crystal  symmetry  case  functional  remark  result
PtGaGe  F-43m  -  PBEsol  -  density of states within about 0.2 eV of the Fermi energy 0.331 states/eV per atom; mean magnitude of the group velocity on the Fermi surface 9.197 10⁵ m/s; GH 25.26 GPa; Young's modulus (Voigt–Reuss–Hill average) 71.21 GPa; C11 157.3 GPa; C12 118.0 GPa
WSi2C3  P3m1  neutral H interstitial, 24-atom cell  r2SCAN  -  displacement d_max of the most displaced host atom 0.190 Å
Cr₂GaC MAX phase  -  Y incorporated on the Cr sublattice, 1 in 16  r2SCAN+rVV10  doubtful  energy of substitution -0.88 eV
Sc3Ni2Ga  P4/mmm  (110) surface, 6.7 Å film  HSE06  -  theoretical electronic band gap 0.00 eV
tetragonal IrCo  No. 141  -  PBEsol  -  density of states within about 0.4 eV of the Fermi energy 1.273 states/eV per atom; spin polarisation in the vicinity of the Fermi level -14.38 %; largest on-site spin moment 0.849 Bohr magnetons
monoclinic Ge₃Se₂Te  No. 11  (010) slab, 8.1 Å film  LDA  -  E_vac − E_CBM 4.30 eV
cubic Cr₄SnSe₈  No. 216  neutral vacant Cr site, 26-atom cell, from the pure elements  PBEsol  -  energy of formation 1.87 eV
tetragonal Sc₄CSb₂  No. 139  neutral vacant Sc site (10-fold site), 35-atom cell, from the pure elements  PBEsol  -  energy of formation 1.71 eV